indium gallium aluminum arsenide (In2GaAlAs4) [P3m1]
functional: PBE
cell volume per atom: 26.6 Å^3/atom

calcium beryllium arsenide (CaBe2As2) [P-3m1], uniaxial strain ε = -2% along [0001]
functional: WC
calculated minimum vertical band gap: 1.587 eV

ordered Cd0.25Zn0.75O [P-4m2]
functional: PET-OMat-S (machine-learned potential)
elastic constant C44: 46.63 GPa

SnV2CGe2 [I-4m2]
functional: PBEsol
near-Fermi-level density of states (DOS, window half-width ≈ 0.2 eV): 0.654 states/eV per atom

ordered AlP0.5As0.5 [R3m], uniaxial strain ε = -1.5% along [0001]
functional: PET-OMAD-S (machine-learned potential)
elastic strain energy: 1.828 meV/atom
uniaxial stress (tension positive): -1.823 GPa

calcium iron oxide (Ca3Fe2O6) [I4/mmm]
functional: PBE+U
cell volume per atom: 12.8 Å^3/atom

intermetallic FeCo2Pd [P4/mmm]
functional: r2SCAN
near-Fermi-level density of states (DOS, window half-width ≈ 0.2 eV): 0.716 states/eV per atom
mean Fermi velocity ⟨v_F⟩: 4.088 10⁵ m/s
spin polarization near the Fermi level: -65.43 %
largest local magnetic moment (spin contribution): 3.068 μ_B

TaNbP2 [P3m1]
functional: PBEsol
remark: doubtful
near-Fermi-level density of states (DOS, window half-width ≈ 0.2 eV): 0.415 states/eV per atom

iridium platinum nickel silicide (IrPtNi2Si4) [Pm]
functional: PBEsol
near-Fermi-level density of states (DOS, window half-width ≈ 0.2 eV): 0.268 states/eV per atom

indium gallium aluminum phosphide (In3Ga2AlP6) [Cm]
functional: PBE
hole effective mass (harmonic mean over directions): 0.217 m_0

tetragonal NiZn
functional: PBE
formation energy per atom: -0.25 eV per atom

wurtzite indium nitride [P63mc], uniaxial strain ε = -1.5% along [0001]
functional: vdW-DF-cx
lowest Γ-point phonon frequency excluding acoustic modes (imaginary reported as negative): 78.98 cm^-1